| formula | system | functional | remark | result |
|---|---|---|---|---|
| clean copper (111) surface | reaction Ru(tmm)(CO)3 → Ru(CO)3* + tmm* (Ru(tmm)(CO)3 = tricarbonyl(trimethylenemethane)ruthenium) at a full inhibitor layer of 1,2,4-triazole (bound by triazole → C2H2N3* + ½ H2; 5.4 per nm²), 1.48 nm² cell, gas at 10 Pa | transition-state theory on r2SCAN+rVV10 | not checked against measurements; a lower path may exist; from a constrained structure, not a true saddle; the final products' energy is unknown; the inhibitors move aside, over an unknown barrier; with estimated vibrations | lg(r_net / s⁻¹) per site, competing pathways excluded, T = 150 °C -22.9; lg(r_net / s⁻¹) per site, competing pathways excluded, T = 250 °C -18.6; lg(r_net / s⁻¹) per site, competing pathways excluded, T = 350 °C -15.7 |
| Si0.5Ge0.5(100), with OH on each dimer's Si and H on its Ge, on alternate sides of the row versus amorphous SiO2 with 4.1 OH per nm² | initial uptake of MoOCl4 with no inhibitor, precursor at 10 Pa | transition-state theory on optB88-vdW//r2SCAN+rVV10 (no better than guessing on published processes) | r2SCAN+rVV10 missed its lab check on sticking probabilities; first steps on ideal surfaces, not a film's selectivity; one patch of a glass that a learned potential made; the slab has a lower form; this approach missed its lab check on selectivity | uptake rate ratio, hydroxylated SiGe versus SiO2 (log10), at 250 °C 1.1; uptake rate ratio, hydroxylated SiGe versus SiO2 (log10), at 400 °C 1.9; uptake rate ratio, hydroxylated SiGe versus SiO2 (log10), at 550 °C 2.4 |
| aminated monoclinic HfO2(001), with 3.8 bridging NH2 and 3.8 bridging OH per nm² | reaction N-H* + Ru(EtCp)2 → N-Ru(EtCp)* + EtCpH (Ru(EtCp)2 = bis(ethylcyclopentadienyl)ruthenium), 1.06 nm² cell | ωB97M-V//r2SCAN+rVV10 | r2SCAN+rVV10 missed its lab check on barriers; crowded by its periodic images; the slab has a lower form | ETS − EIS, with the adsorbed state as initial state (IS) 2.84 eV |
| bare Ru(0001) | reaction [C8H17S]* + Ru(tmm)(CO)3 → [C8H17S]Ru(tmm)(CO)2* + CO (Ru(tmm)(CO)3 = tricarbonyl(trimethylenemethane)ruthenium) at a full inhibitor layer of 1-octanethiol (bound by OctSH → C8H17S* + ½ H2; 5.7 per nm²), less one molecule per cell,, 1.57 nm² cell | rev-vdW-DF2//r2SCAN+rVV10 | not checked against measurements; the reference layer relaxed to a lower form | ΔEr for non-interacting reactants going to non-interacting products 0.69 eV |
| clean tungsten (110) surface | SiH3(NSi2H6) adsorbed on a full inhibitor layer of aniline (bound by aniline → C6H6N* + ½ H2; 2.7 per nm²), 1.48 nm² cell | transition-state theory on r2SCAN+rVV10 | not checked against measurements; it binds more strongly between the inhibitors; with estimated vibrations | Arrhenius activation energy Ea,des for desorption of the intact molecule, T = 250 °C 0.54 eV; log10 of the desorption prefactor of the molecularly adsorbed species in s⁻¹ at 250 °C 16.1; log10 of the rate coefficient for molecular desorption in s⁻¹ at 150 °C 9.7; log10 of the rate coefficient for molecular desorption in s⁻¹ at 250 °C 10.9; log10 of the rate coefficient for molecular desorption in s⁻¹ at 350 °C 11.7 |
| amorphous SiO2 with 4.1 OH per 100 Å² of surface | reaction O-H* + AlH3(NMe3) → O-AlH2(NMe3)* + H2 (AlH3(NMe3) = trihydrido(trimethylamine)aluminium), 1.45 nm² cell | ωB97M-V//r2SCAN+rVV10 | r2SCAN+rVV10 missed its lab check on barriers; one patch of a glass that a learned potential made; the slab has a lower form | ETS − EIS, with the adsorbed state as initial state (IS) 0.57 eV; apparent barrier (transition state vs. separated reactants) -0.58 eV |
| bare Mo(110) | reaction Mo(CO)6 → Mo(CO)5* + CO* at a full inhibitor layer of 3-hexyne (bound by hexyne → C6H9* + ½ H2; 3.3 per nm²), less one molecule per cell,, 1.54 nm² cell, gas at 10 Pa | transition-state theory on optB88-vdW//r2SCAN+rVV10 | not checked against measurements; from a constrained structure, not a true saddle; other bonds change too; the inhibitors move aside, over an unknown barrier; the top may be a constrained point on the way into the layer; with estimated vibrations | log k (base 10, k in s⁻¹) for the surface reaction from the adsorbed state at 250 °C 10.1; log10(k_rev/s⁻¹) at 250 °C -12.6; log10 of the reaction probability at 250 °C -3.8 |
| bare TiN(100) | reaction [C7H6O]* + Ru(tmm)(CO)3 → [C7H6O]Ru(tmm)(CO)2* + CO (Ru(tmm)(CO)3 = tricarbonyl(trimethylenemethane)ruthenium) at a full inhibitor layer of benzaldehyde (bound by benzaldehyde → benzaldehyde*; 2.2 per nm²), 1.78 nm² cell | optB88-vdW//r2SCAN+rVV10 | not checked against measurements; a higher saddle may lie on the way; an unconfirmed saddle; other bonds change too | apparent barrier (transition state vs. separated reactants) 0.93 eV; ETS − EIS, with the adsorbed state as initial state (IS) 1.53 eV |
| amorphous Al2O3 with 7.2 OH per 100 Å² of surface | bis(acetylacetonato)dioxomolybdenum adsorbed on a full inhibitor layer of acetylacetone (enol) (bound by Hacac + OH* → C5H7O2* + H2O; 3.6 per nm²), less one molecule per cell,, 1.11 nm² cell | r2SCAN+rVV10 | crowded by its periodic images; one patch of a glass that a learned potential made; the slab has a lower form | nearest-neighbor distance from the molecule's O to inhibitor H 2.30 Å; height of the precursor Mo atom above the topmost heavy atom of the undisturbed layer 1.0 Å; q_Bader of the adsorbed molecule -0.02 e |
| Si(100)-(2×1), with one H on each dimer atom, carrying the product of Si-H* + Ru(EtCp)(dmpd) → Si-Ru(EtCp)* + Hdmpd | reaction Ru(EtCp)* + H2 → RuH* + EtCpH, 1.18 nm² cell, gas at 10 Pa | transition-state theory on r2SCAN+rVV10 | not checked against measurements; other bonds change too; the reference surface relaxed to a lower form; the saddle may be that of another motion | log10(k_rev/s⁻¹) at 250 °C 3.2 |
| amorphous MoO3 with 4.1 OH per nm² (a model of molybdenum's native oxide) | reaction Hf(NMe2)4 → Hf(NMe2)3* + NMe2* (Hf(NMe2)4 = tetrakis(dimethylamido)hafnium) at a full inhibitor layer of 3-hexyne (bound by hexyne + H* → C6H11*; 2.7 per nm²), less one molecule per cell,, 1.46 nm² cell, gas at 10 Pa | transition-state theory on rev-vdW-DF2//r2SCAN+rVV10 | not checked against measurements; a surface atom is drawn up, over an unknown barrier; from a constrained structure, not a true saddle; one patch of a glass that a learned potential made; with estimated vibrations | log k (base 10, k in s⁻¹) for the surface reaction from the adsorbed state at 250 °C 8.3 |
| bare Pt(111) | reaction Ru(dmpd)2 → C14H21Ru* + H* (by C-H scission; Ru(dmpd)2 = bis(2,4-dimethylpentadienyl)ruthenium), 1.07 nm² cell | r2SCAN+rVV10 | this method missed its lab check on barriers; a higher saddle may lie on the way; its electronic state is in doubt; the adsorbed molecule has a nearly broken bond | ETS − EIS, with the adsorbed state as initial state (IS) 1.24 eV |